Compound; Symmetry; System; Method; Remark; Result
supported W_4 cluster on bare β-phase Si3N4(0001); -; most stable structure located, not reacted with the substrate; HSE06+D3(BJ)//r2SCAN+rVV10; "the same calculation in r2SCAN+rVV10 missed its lab check; the surface is metastable, as it has a lower form"; "binding energy per atom against isolated adatoms (positive if bound) -0.26 eV; binding energy per atom against free atoms (positive if bound) 6.60 eV"
wurtzite AlN; #186; vanadium at the Al position, neutral defect with 2 unpaired electrons, directionally averaged; HSE06 (partly with r2SCAN force constants) + T-matrix and Boltzmann transport; "the same calculation in r2SCAN missed its lab check; leaves out scattering by the defect's spin or reorientation"; "threshold defect concentration (lowering the lattice thermal conductivity at 300 K by 10%) 8.3e+18 cm⁻³; threshold defect concentration (lowering the lattice thermal conductivity at 300 K by 50%) 1.5e+20 cm⁻³"
NiAl(110) (clean surface); -; "C atom (bonded to 3 H and Al; one of 2 alike) of intact adsorbed AlMe3, adsorbate coverage of 1.08 per nm²"; r2SCAN ΔSCF on r2SCAN+rVV10 geometries; not checked against measurements; "core-level C 1s binding-energy shift (relative to C bonded to 3 H and Al in gaseous AlMe3, after adding the adsorbate-free surface's work function) -1.89 eV; initial-state part of the C 1s shift (relative to C bonded to 3 H and Al in gaseous AlMe3, after adding the adsorbate-free surface's work function) 0.30 eV; final-state (screening) part of the C 1s shift (relative to C bonded to 3 H and Al in gaseous AlMe3, after adding the adsorbate-free surface's work function) -2.19 eV"
amorphous InGaZnO4 (cooled at 3 K/ps); -; "Ga atom (bonded to 4 O; 3.71 Å from the defect) at interstitial H (charge -1; as H on metal; nearest metals Zn at 1.6 Å, Zn at 1.8 Å, Ga at 3.0 Å, Zn at 3.4 Å and Zn at 3.4 Å)"; LAK on r2SCAN geometries; "such values missed their lab check; a learned potential made the glass; usually not the lowest form at this charge; includes a lasting rearrangement of the glass"; quadrupole coupling C_Q of ⁷¹Ga 8.8 MHz
Ir(111), with a quarter layer of O in fcc hollows (2×2); -; "surface Ir atom (bonded to O and 9 Ir, and to S of the adsorbate; 1.1 Å below the adsorbate-free surface's top heavy atom; one of 2 alike) beside adsorbed atomic S, coverage 0.98 per nm²"; r2SCAN ΔSCF on r2SCAN+rVV10 geometries; -; "core-level Ir 4f7/2 binding energy (from the Fermi level, calibrated to one measured line) 60.98 eV; core-level Ir 4f7/2 binding-energy shift (relative to the substrate's own line) 0.17 eV; initial-state part of the Ir 4f7/2 shift (relative to the substrate's own line) 0.07 eV; final-state (screening) part of the Ir 4f7/2 shift (relative to the substrate's own line) 0.10 eV"
gas-phase ion-pair dissociation e⁻ + ClCO → CCl⁺ + O⁻ + e⁻; -; -; CCSD(T)//ωB97X-D3(BJ); not checked against measurements; thermochemical threshold energy at 0 K 14.54 eV
gas-phase OAc fragmentation yielding CO2 and CH3; -; parent molecule: the neutral radical of the acetato ligand; PBE0-D3(BJ)//ωB97X-D3(BJ); not checked against measurements; bond dissociation energy at 0 K -0.44 eV
gas-phase reaction TiI2 → TiI + I; -; -; a collision-limit estimate on CCSD(T)//PBE0-D3(BJ); not checked against measurements; "log10 of an upper bound on the high-pressure rate constant in s⁻¹ (200 °C) -23.8; log10 of an upper bound on the high-pressure rate constant in s⁻¹ (300 °C) -16.8; log10 of an upper bound on the high-pressure rate constant in s⁻¹ (400 °C) -11.9"
the gas-phase oxidative addition Pt(CH3)2(cod) + HCl → PtH(CH3)2(cod)Cl; -; cod: 1,5-cyclooctadiene; PW6B95-D3(BJ)//ωB97X-D3(BJ); the same calculation in ωB97M-V missed its lab check on activation energies; activation enthalpy at 298 K (from separated reactants, singlet path) 96.4 kJ/mol
gaseous SiH2F2; -; name: difluorosilane; r2SCAN-D4//ωB97X-D3(BJ); this method's mean absolute error is over its lab check's limit; vertical ionization energy 12.40 eV
HfO2 in the tetragonal P42/nmc structure with La replacing 6.25% of the cations, charge-balanced by vacancies on 1.56% of the O sites; -; zero external stress, random alloy modelled by one Hf30La2O63 SQS; r2SCAN+rVV10; the tetragonal cell is distorted, and is tetragonal only on average; volume per cation site 33.69 Å³
the reaction 17 CuAl2(s) + Cu(acac)2(g) → 4/3 Al2O3(s) + 10/3 Al4C3(s) + 18 CuAl(s) + 7 H2(g); -; acac: acetylacetonate; RPBE//rev-vdW-DF2; this method missed its lab check, putting depositions too far uphill; "electronic reaction energy -11.14 eV; reaction free energy with each gas at 1 bar (200 °C) -14.36 eV; reaction free energy with each gas at 1 bar (300 °C) -14.67 eV; reaction free energy with each gas at 1 bar (400 °C) -14.99 eV"
CH2CCHCCH(ads) → CH2CCHC(ads) + CH(ads) on NiSi(010) (Ni–Si termination, axis order b < a < c); -; -; r2SCAN+rVV10//rev-vdW-DF2; the same calculation in rev-vdW-DF2 missed its lab check; "activation barrier from the adsorbed reactant 1.68 eV; energy of the transition state relative to the gas-phase reactant -3.37 eV"
transition state of the gas-phase protolysis Mo(N(CH3)2)4 + CH3OH → Mo(N(CH3)2)3(CH3O) + HN(CH3)2; -; singlet-state reaction; ωB97X-D3(BJ); -; "Mo-N distance (breaking bond) 2.12 Å; Mo-N Mayer bond order (breaking bond) 0.67; H-O distance (breaking bond) 1.23 Å; H-O Mayer bond order (breaking bond) 0.47; Mo-O distance (forming bond) 2.37 Å; Mo-O Mayer bond order (forming bond) 0.33"
SiC; P63mc; interstitial Cu at the double Shockley stacking fault (6,2) on (0001), 4H polytype, Zhdanov numbers counted towards the Si face, charge +1, relative to its lowest site in the bulk on the polar fault's lower-energy side; r2SCAN (VASP); "not checked against measurements; uncertain by about 0.01 eV from the potential step across the fault"; "site energy (4.7 Å from the fault's middle towards the anion face, beside 4 C) 0.009 eV; site energy (4.7 Å from the fault's middle towards the cation face, beside 4 Si and 6 C) 1.831 eV; site energy (12.2 Å from the fault's middle towards the anion face, beside 3 C) 0.320 eV; site energy (12.9 Å from the fault's middle towards the cation face, beside 3 C) 0.578 eV; site energy (14.8 Å from the fault's middle towards the cation face, beside 4 Si and 6 C) 1.870 eV"
*TiI2 → *TiI + *I on Al3Ti(110) (Al-terminated); -; -; rev-vdW-DF2; the program warned about an electronic state; "Ti-I distance in the transition state (breaking bond) 4.71 Å; magnitude of the transition state's imaginary frequency (rigid slab) 19 cm-1; net Bader charge on the adsorbate in the transition state -0.51 e; zero-point correction to the forward barrier -0.01 eV"
clean Cu(111) surface; -; "reaction Hf(OtBu)4 → C16H35HfO4* + H* (by C-H scission; Hf(OtBu)4 = tetrakis(tert-butoxo)hafnium) at a full inhibitor layer of pyridine (bound by pyridine → C5H4N* + ½ H2; 4.7 per nm²), 1.48 nm² of surface per supercell"; r2SCAN+rVV10; the inhibitors move aside, over an unknown barrier; "reacting C-H distance at the transition state 1.90 Å; reacting H-Cu distance at the transition state 1.59 Å; reacting C-Cu distance at the transition state 2.22 Å"
bulk ZrF4; C2/c; etch reaction ZrF4(s) + Hacac(g) → ZrF3(acac)(g) + HF(g); rev-vdW-DF2//r2SCAN+rVV10; only r2SCAN+rVV10 has a lab check's verdict; overall reaction energy per atom removed 1.77 eV
wet-etch step in which H3PO4 in water breaks the Ge-S bond of the GeS2 cluster model GeH2(OH)-SGeH3; -; 3 more waters included explicitly, 1 mol dm⁻³ etchant, proceeds directly with no adduct; r2SCAN-D4/SMD//B3LYP-D4; this method missed its lab check; "Gibbs energy barrier at 25 °C (largest rise from the reactants or any minimum reached first) 68.9 kJ/mol; log10 of the Eyring rate per bond in s⁻¹ (25 °C, 1 mol/L of etchant) 0.7"
Co(CH3CH(CH3)NCHCHNC(CH3)CH3)(iPr-dad) adsorbed on Al/Co-terminated CoAl(110); -; iPr-dad: 1,4-diisopropyl-1,4-diazabutadiene; rev-vdW-DF2; the program warned about an electronic state; "net Bader charge on the adsorbate -2.79 e; work function change on adsorption (one adsorbate per 1.6 nm²) -1.53 eV; highest harmonic wavenumber of the adsorbate 3064 cm-1"
gaseous iBu; -; name: isobutyl radical; ωB97M-V//ωB97X-D3(BJ); -; "C 2p share of the orbital emptied by vertical ionization 89 %; H 1s share of the orbital emptied by vertical ionization 9 %; root-mean-square radius of the orbital emptied by vertical ionization 1.4 Å"
Ru(0001), with a quarter layer of O in hcp hollows (2×2); -; "surface Ru atom (bonded to H and 9 Ru, and to C of the adsorbate; 1.1 Å below the adsorbate-free surface's top heavy atom) beside intact adsorbed CoCp2, coverage 0.99 per nm²"; r2SCAN ΔSCF on r2SCAN+rVV10 geometries; its lab check passed, but had no case like this; "core-level Ru 3d5/2 binding energy (from the Fermi level, calibrated to one measured line) 279.63 eV; core-level Ru 3d5/2 binding-energy shift (relative to the substrate's own line) -0.36 eV; initial-state part of the Ru 3d5/2 shift (relative to the substrate's own line) -0.38 eV; final-state (screening) part of the Ru 3d5/2 shift (relative to the substrate's own line) 0.02 eV"
a-Ga-Zn-O (Ga:Zn = 5:1) containing an H_i defect; -; mean over 6 sampled sites with 2 Ga nearby; hybrid DFT (HSE06); "a learned potential made the glass; not checked against measurements"; lowest single-hop barrier (charge -1, from H on metal to a hydroxyl) 1.20 eV
methylated amorphous SiO2 with 2.8 Si-CH3/nm² and 1.4 OH/nm² (model of SiOCH); -; "reaction EtSH → SEt* + H* (by S-H scission, opening one of the surface's Si-O bonds; EtSH = ethanethiol), 1.45 nm² of surface per supercell"; r2SCAN+rVV10; "one patch of a glass that a learned potential made; the slab may have a lower form"; "length of the new H-O bond in the product 0.97 Å; length of the new S-Si bond in the product 2.11 Å"
amorphous Al2O3 on amorphous SiO2; -; "Al atom (bonded to 1 H at 1.66 Å and 5 O at 1.84 to 2.23 Å; bonded to the added H; 2.0 Å into the amorphous Al2O3 from the interface) at interstitial H (charge -1; 1.5 Å into the amorphous Al2O3 from the interface) in a stack"; hybrid DFT (HSE06); one small model of the interface; intrinsic-atomic-orbital (IAO) charge of Al (ground state) 1.19 e
B2 CuPd; -; at the r2SCAN equilibrium geometry; HSE06 + Boltzmann transport with a constant relaxation time; "the same calculation in r2SCAN missed its lab check on Hall coefficients for a constant mean free path; the mean Hall coefficient's sign depends on the scattering that is assumed"; ordinary weak-field Hall coefficient at 295 K (negative if electron-like) -1.20 ×10⁻¹⁰ m³/C
alpha-Al2O3; -; C-C pair (CO–CO), C1 geometry, q = -2; RPBE at r2SCAN's lattice; -; "mean distance from C to 3 Al neighbours (for the defect's C with the longer distance to its nearest Al) 1.914 Å; mean distance from C to 3 Al neighbours (for the defect's C with the shorter distance to its nearest Al) 1.893 Å"
bare monoclinic HfO2(001); -; ordered monolayer of the carboxylic acid C7H6O2 (R-COOH → RCOO* + H*, R = phenyl, H* on a surface anion), 2.53 molecules per nm², 2 per cell; rev-vdW-DF2; "this kind of calculation missed its lab check; such changes were mostly too negative; includes a rearrangement of the surface"; change in work function on coating (the step in the vacuum level, with no band bending) -2.03 eV
loss of one H atom from adsorbed CHCHCHCC to the Mo(111) surface, leaving CCHCHCC* and H*; -; -; RPBE//rev-vdW-DF2; -; activation barrier from the adsorbed reactant 0.73 eV
polar orthorhombic (Pca21) Hf0.5Zr0.5O2 with Sn on 6.25% of the cation sites; -; stress-free, one quasi-random Hf15Zr15Sn2O64 cell; r2SCAN+rVV10; not checked against measurements; "Hill bulk modulus 205 GPa; Hill shear modulus 112 GPa"
bare RuAl(110); -; "C atom (in C2H5S; bonded to 2 H, C and S) of reacted EtSH (split into C2H5S (on Ru) and H (on Ru)), coverage 1.00 per nm²"; r2SCAN ΔSCF on r2SCAN+rVV10 geometries; "not checked against measurements; other products may be lower"; "core-level C 1s binding-energy shift (relative to C bonded to 2 H, C and S in gaseous EtSH, after adding the adsorbate-free surface's work function) -2.29 eV; initial-state part of the C 1s shift (relative to C bonded to 2 H, C and S in gaseous EtSH, after adding the adsorbate-free surface's work function) 0.58 eV; final-state (screening) part of the C 1s shift (relative to C bonded to 2 H, C and S in gaseous EtSH, after adding the adsorbate-free surface's work function) -2.87 eV"
zinc-blende Si0.5Ge0.5; -; F at an interstitial site (F_i), ordered alloy, at the energy minimum of the migration path; DFT (r2SCAN); not checked against measurements; "lowest principal value of the elastic dipole (positive if it expands the crystal) (charge -1, Fermi level at the valence band top) 1.6 eV; middle principal value of the elastic dipole (positive if it expands the crystal) (charge -1, Fermi level at the valence band top) 4.3 eV; highest principal value of the elastic dipole (positive if it expands the crystal) (charge -1, Fermi level at the valence band top) 4.3 eV"